Calculated properties

## SiO₂(101) (α-cristobalite, 4.9 single silanols/nm²), reaction O-GeF3* + H2O → O-GeF2(OH)* + HF (co-reactant's ligand exchange; following O-H* + GeF4 → O-GeF3* + HF; the grafted Ge is bonded to one O of the surface), cell area 1.63 nm²
RPBE//r2SCAN+rVV10 results
remark: not checked against measurements
adsorption energy before reaction (negative if bound): -0.18 eV
reaction energy (from the separated reactants to the separated products): 0.15 eV
reaction energy (from the separated reactants to the adsorbed products, before desorption): -0.17 eV
desorption energy of the gaseous product: 0.32 eV

## gaseous Ni(OH)(Me-amd), name: (N,N'-dimethylacetamidinato)(hydroxo)nickel
binary-encounter-Bethe (BEB) theory on G0W0 levels//ωB97X-D3(BJ) results
remark: not checked against measurements
electron-impact ionization rate coefficient (Maxwellian electrons, kT = 2 eV): 6.3e-16 m³/s
electron-impact ionization rate coefficient (Maxwellian electrons, kT = 3 eV): 4.4e-15 m³/s
electron-impact ionization rate coefficient (Maxwellian electrons, kT = 5 eV): 2.6e-14 m³/s
electron-impact ionization rate coefficient (Maxwellian electrons, kT = 10 eV): 1.3e-13 m³/s

## amorphous InGaZnO_x (In/Ga/Zn molar ratio 4/1/1), In atom (bonded to 5 O; to 4 O without the defect; 3.39 Å from the defect) at interstitial H (charge -1; as a hydroxyl; nearest metals In at 2.6 Å, In at 2.6 Å, In at 2.7 Å, Ga at 3.1 Å and In at 3.1 Å)
DFT-r2SCAN results
remark: not checked against measurements; a learned potential made the glass; metals trap two of the electrons, and in HSE06 such forms are almost never as stable as charge +1; includes a lasting rearrangement of the glass; without the cell's charged background, about 0.2 eV higher per unit of positive charge; with the core hole its sign may differ
initial-state In 1s binding-energy shift (relative to its element's mean in the defect-free film): -0.20 eV
initial-state In 1s binding-energy shift (relative to the same atom without the defect): -0.01 eV

## a shorted capacitor of tetragonal (P4mm) BaTiO3 (001) between Pt(001) electrodes, 17 cation planes thick, ending in BaO, fcc Pt strained to fit the film, abrupt single-domain model, with Pb in place of all the outermost cations at its top interface, polarized away from the top interface
r2SCAN+rVV10 results
remark: not checked against measurements
out-of-plane polarization in the film's middle as a share of the bulk's: 108 %

## Ga vacancy with added 2 H near the interface of Si3N4 on the polar faces of Al0.25Ga0.75N, Al₀.₂₅Ga₀.₇₅N side of interface 1 with Si₃N₄ (Al₀.₂₅Ga₀.₇₅N(0001), metal polarity), distance 3.2 Å
DFT-r2SCAN results
remark: one site in one model; not checked against measurements
binding energy (positive if bound) relative to 2 free H atoms (charge 0 before and after): 9.41 eV
binding energy (positive if bound) relative to 2 free H atoms (charge -1 before and after): 9.53 eV
binding energy (positive if bound) relative to 2 free H atoms (Fermi level at mid-gap of Al0.25Ga0.75N): 9.52 eV
binding energy (positive if bound) relative to 2 free H atoms (Fermi level at the CBM of Al0.25Ga0.75N): 7.07 eV

## amorphous In-Ga-O with In:Ga = 2:1, O atom (bonded to 2 In and 2 Ga at 1.95 to 2.31 Å), defect-free quenched configuration #5
LAK on r2SCAN geometries results
remark: such values missed their lab check; a learned potential made the glass
quadrupole coupling C_Q of ¹⁷O: 3.03 MHz

## the gas-phase ion-pair formation e⁻ + TiCl3(hfac) → TiCl3⁺ + hfac⁻ + e⁻, hfac: hexafluoroacetylacetonato
B2GP-PLYP-D3(BJ)//ωB97X-D3(BJ) results
remark: not checked against measurements
thermochemical threshold energy at 0 K: 8.72 eV

## amorphous phase of InGaZnO₄ (3 K/ps quench), nearest metal to an H on metal at interstitial H (charge -1)
HSE06 ΔSCF on r2SCAN geometries results
remark: not checked against measurements; a learned potential made the glass; without the cell's charged background, about 0.2 eV higher per unit of positive charge; most sites include a lasting rearrangement of the glass; most sites probably have a lower form
core-level In 3d binding-energy shift (relative to its element's mean in the defect-free film, mean over 8 sites where that is In): -0.13 eV
core-level In 3d binding-energy shift (relative to its element's mean in the defect-free film, lowest of 8 sites where that is In): -0.37 eV
core-level In 3d binding-energy shift (relative to its element's mean in the defect-free film, highest of 8 sites where that is In): 0.57 eV
core-level In 3d binding-energy shift (relative to its element's mean in the defect-free film, mean over the 3 sites where it's bonded to 4 O and 1 H): -0.23 eV
core-level In 3d binding-energy shift (relative to its element's mean in the defect-free film, mean over the 4 sites where it's bonded to 5 O and 1 H): -0.24 eV

## amorphous phase of Na₂Si₂O₅, reaction Na-O + NH3 → Na-NH2 + H-O of one molecule with one Na-O bond, one representative site: d(Na–O) = 2.33 Å, attacked Na neighbors 5 O, leaving O neighbors 1 Si + 3 Na, ∠Na–O–X = 94°, 101°, 113° from this bond
transition-state theory on r2SCAN+rVV10 results
remark: not checked against measurements; a learned potential made the glass; other bonds change too; the search is unsure in glasses with a metal; the attacked bond doesn't fully break; no tunnelling or back reaction
log10 of the rate constant in s⁻¹ (once the molecule is beside the bond, 400 °C): -2.2
log10 of the rate per bond in s⁻¹ (in equilibrium with the gas at 1 bar, 400 °C): -8.9
log10 of the rate constant in s⁻¹ (once the molecule is beside the bond, 900 °C): 4.5
log10 of the rate per bond in s⁻¹ (in equilibrium with the gas at 1 bar, 900 °C): -2.8

## O vacancy near the interface of monoclinic-phase ZrO₂(001) on an amorphous SiO₂ layer, m-ZrO₂, 0.8 Å from interface 2, 2×Zr coordination
DFT-HSE06 results
remark: one site in one model
net spin moment (charge state +1): 1 μB
shortest distance across the vacancy, Zr-Zr (charge state +1): 3.85 Å
largest Hirshfeld spin of one atom, on Zr (charge state +1): 0.45 μB

## otherwise H-covered GaN(0001), reaction GeH4(g) + NH2* → NH(GeH3)* + H2(g) (exchange with a surface group; the two bonds swap partners) at a surface Ga atom, H on three top atoms in four, a neighbouring Ga bears H, 1.05 nm² cell
r2SCAN+rVV10 results
remark: not checked against measurements; the surface rearranged as it relaxed
activation barrier (from an intermediate): 1.35 eV
transition-state energy (relative to the separated reactants): -0.02 eV
reverse barrier (from an intermediate): 1.17 eV

## InP (F-43m), Se on P's site at the P core of the 30° Shockley partial, Burgers vector 1/6⟨112⟩, line along ⟨110⟩, glide plane (111), core structure: glide set, with its core atoms paired along the line, one defect per 16.7 Å of line
HSE06 on r2SCAN geometries results
remark: the same calculation in r2SCAN missed its lab check in Si; only the best place tried, as it's hardly bound or is repelled; includes the potential of a charged line, which depends on the cell
binding energy to the dislocation (positive if they attract, charge +1): -0.04 eV

## Mg/W co-substituted Pca2₁ ZrO₂ (Mg on 6.25% of cation sites, W on 6.25% of cation sites), cell relaxed to zero stress, single Zr₂₈Mg₂W₂O₆₄ SQS, lowest-energy polarization inversion path found with no imposed uniformity, 32 f.u.
r2SCAN+rVV10 results
remark: not checked against measurements
switching barrier: 19.7 meV per formula unit

## P42/nmc tetragonal Hf₀.₅Zr₀.₅O₂ containing 9.38% scandium and 9.38% phosphorus on the metal sites, 0 GPa, Hf₁₃Zr₁₃Sc₃P₃O₆₄ quasirandom supercell, single configuration
DFT-PBEsol results
remark: not checked against measurements; the tetragonal cell is distorted, and is tetragonal only on average; the cell is held, and may deform if free
mean optical permittivity: 5.07

## interstitial H at the Si-terminated NiSi₂(111)/N-terminated TiN(111) coincidence interface, energetically preferred interstitial site, solute coverage of one atom per 0.88 nm², surface unit cells matched 7:12, relative rotation 10.9°, -2.8% and -2.8% strain on TiN
DFT-r2SCAN results
remark: not checked against measurements; an idealized interface, with no sites tried inside the TiN
segregation energy from an interstitial site in bulk NiSi2 (negative if bound): -1.77 eV

## the gas-phase protolysis RuCp2 + CH3C(O)OH → Ru(CH3C(O)O)Cp + CpH
PBE0-D3(BJ)//ωB97X-D3(BJ) results
remark: the same calculation in ωB97M-V missed its lab check on activation energies; the saddle lies below the separated products
activation enthalpy at 298 K (from separated reactants, singlet path): 196.0 kJ/mol

## amorphous In2O3, O atom (bonded to 3 In; 3.56 Å from the defect) at interstitial H (charge -1; as H on metal; nearest metals In at 1.9 Å, In at 2.7 Å, In at 2.9 Å, In at 3.1 Å and In at 3.2 Å)
HSE06 on r2SCAN geometries results
remark: such values missed their lab check; a learned potential made the glass; usually not the lowest form at this charge; the sign means little, as η is near 1
quadrupole coupling C_Q of ¹⁷O: -3.77 MHz

## fluorinated m-HfO₂(001) with 7.6 bridging F/nm², surface O atom (bonded to 2 Hf, and to Al of the adsorbate; 0.2 Å below the adsorbate-free surface's top heavy atom) beside intact adsorbed AlCl3, coverage = 0.95/nm2
HSE06 ΔSCF on r2SCAN+rVV10 geometries results
remark: its lab check passed, but had no case like this; one of several forms of this termination; the surface is metastable, as it has a lower form
core-level O 1s binding energy (from the vacuum level of the adsorbate-free surface, calibrated to one measured line): 536.86 eV
core-level O 1s binding-energy shift (relative to the substrate's own line): 0.38 eV

## TiTaN₂ (I4₁/amd), In dopant on a Ti site (In(Ti)), ordered phase of the alloy
DFT-r2SCAN results
Bader charge of In: 1.74 e
magnetic moment of In: 0 μB
relaxation volume: 7.9 Å³
shortest In-N distance: 2.21 Å

## aqueous cleavage of the Si-Si bond of SiH2(NH2)-SiH3 (a cluster model of silicon-rich nitride) by F⁻, plus 3 explicit H2O, etchant conc. 1 M, proceeding associatively
ωB97M-V/C-PCM//B3LYP-D4 results
remark: this method missed its lab check
Gibbs energy of the reactant complex relative to the separated reactants (25 °C): 35.2 kJ/mol
Gibbs energy of the first transition state relative to the separated reactants (Si-F forms, 25 °C): 42.4 kJ/mol
Gibbs energy of the first intermediate relative to the separated reactants (adduct, 25 °C): 34.1 kJ/mol
Gibbs energy of the second transition state relative to the separated reactants (H transfer, 25 °C): 47.8 kJ/mol
Gibbs energy of the second intermediate relative to the separated reactants (adduct, 25 °C): 36.0 kJ/mol
Gibbs energy of the third transition state relative to the separated reactants (Si-O forms, 25 °C): 62.3 kJ/mol

## zinc blende GaN with Li on 4.17% of the cation sites and Ti on 8.33% of the cation sites, stress-free, one quasi-random Ga42Ti4Li2N48 cell
DFT-r2SCAN results
remark: not checked against measurements
lattice constant a: 4.511 Å

## magnesium oxide (MgO), Cu dopant on a Mg site (Cu(Mg)), charge 0, spin 1/2, about D4h symmetry, nucleus: Cu with 6 O at 2.03 to 2.16 Å, part of the defect and with the most spin
PBEsol on HSE06 geometries results
remark: not checked against measurements
quadrupole coupling eQVzz/h of ⁶³Cu: -112 MHz

## short-circuited Cu/PbZr₀.₅Ti₀.₅O₃/Cu heterostructure (tetragonal P4mm film, all layers (001)-oriented), 16 cation planes thick, ending in (Zr,Ti)O2 below and PbO above, ordered alloy, fcc Cu strained to fit the film, single domain, polarized toward the top interface, at the interface that the polarization points away from
r2SCAN+rVV10 results
remark: not checked against measurements
areal density of contacts from the film's O to the electrode's Cu: 12.6 per nm²
shortest length of contacts from the film's O to the electrode's Cu: 1.95 Å
mean length of contacts from the film's O to the electrode's Cu: 1.95 Å
areal density of contacts from the film's Zr to the electrode's Cu: 15.7 per nm²
shortest length of contacts from the film's Zr to the electrode's Cu: 2.74 Å
mean length of contacts from the film's Zr to the electrode's Cu: 3.16 Å

## one N atom on free-standing monolayer h-BN with a four-atom hole (one N and its three neighbours) whose 6 rim atoms each carry one H
RPBE-D3(0) on r2SCAN+rVV10 geometries results
remark: barely checked against measurements; a lower state that displaces an atom of the sheet isn't counted
binding energy (at its deepest site, against the free atom, positive if bound): 1.85 eV
energy relative to ½ N2 (at its deepest site): 3.18 eV
energy relative to an adatom on the pristine sheet (at its deepest site): -1.44 eV